DFT results

Al5Ir2 (0001) (space group P6_3/mmc, hexagonal), outermost layer half a plane of Al, subsurface 3 Al by r²SCAN => WF 3.82 eV
AgGdSi (0001) (space group P-62m, hexagonal), outermost layer Gd3Si, subsurface Ag3Si2 by r²SCAN => WF 3.39 eV
AuPt2IrBa8 (001) (space group Cmmm, orthorhombic), outermost layer Pt, subsurface 2 Ba by r²SCAN => WF 2.37 eV
TaHf3N (111) (space group Pm-3m, cubic), outermost layer Hf3Ta, subsurface N by r²SCAN => WF 4.61 eV
Al3IrY10 (0001) (space group P6_3/mmc, hexagonal), outermost layer Y, subsurface 3 Y by r²SCAN => WF 3.11 eV
Sc2C (discandium carbide) (space group P-3m1, trigonal), (01-13)-oriented surface, outermost layer half a plane of Sc, subsurface half a plane of C, half a plane of Sc and Sc by r²SCAN => WF 3.31 eV
Ga2Mn6C (101) (space group P4/mmm, tetragonal), outermost layer half a plane of Mn, subsurface MnGa by r²SCAN => WF 3.88 eV
epsilon-tricopper antimonide (010) (space group Pmmn, orthorhombic), outermost layer CuSb, subsurface 2 Cu by r²SCAN => WF 4.75 eV
YPdZn2 (space group Cmcm), (021) surface, ending in Y over Zn by r²SCAN => WF 3.22 eV
fcc iron (110) (space group Fm-3m, cubic), outermost layer Fe, subsurface Fe by r²SCAN => WF 3.85 eV [lab value: Fe (γ, Fm-3m): work function 4.68 eV (flagged relatively uncertain, photoemission)]
Nb3Rh (space group Pm-3n), (100) surface, ending in half a plane of Nb over Nb2Rh by r²SCAN => WF 4.07 eV
Pt3Ta (010) (space group Pmmn, orthorhombic), outermost layer 2 Pt, subsurface TaPt by r²SCAN => WF 5.10 eV
ScNiAl2 (space group Cmcm), (001) surface, ending in Al over ScNi by r²SCAN => WF 4.06 eV
VLaOSe2 (100) (space group C2/m, monoclinic), outermost layer half a plane of Se, subsurface O by r²SCAN => WF 4.68 eV
Heusler AlHfCu2 (110) (space group Fm-3m, cubic), outermost layer AlHfCu2, subsurface AlHfCu2 by r²SCAN => WF 4.51 eV
CuNi (0001) (space group P6_3/mmc, hexagonal), outermost layer Ni, subsurface Cu by r²SCAN => WF 5.21 eV
Au3LaGe (11-1) (space group Cm, monoclinic), outermost layer Au, subsurface La by r²SCAN => WF 4.09 eV
Nb3YS6 (10-11) (space group P6_3/mcm, hexagonal), outermost layer Nb, subsurface S, S, Nb, S and Y by r²SCAN => WF 3.78 eV
AlFeMn2 (011) (space group Imm2, orthorhombic), outermost layer half a plane of Mn, subsurface Mn and Fe by r²SCAN => WF 3.81 eV
NbHf4C5 (10-11) (space group R-3m, rhombohedral), outermost layer half a plane of C, subsurface Hf, C, Hf, C and Nb by r²SCAN => WF 3.95 eV
La11V4O26 (space group P-1), (001) surface, ending in O over O and LaVO by r²SCAN => WF 3.32 eV
PdFe3N (111) (space group Pm-3m, cubic), outermost layer half a plane of N, subsurface Fe3Pd by r²SCAN => WF 5.18 eV
LaB2C2 (space group P4/mbm), (001) surface, ending in La over B2C2 by r²SCAN => WF 3.38 eV
SnLa3O3 (001) (space group C2/m, monoclinic), outermost layer O, subsurface La by r²SCAN => WF 2.15 eV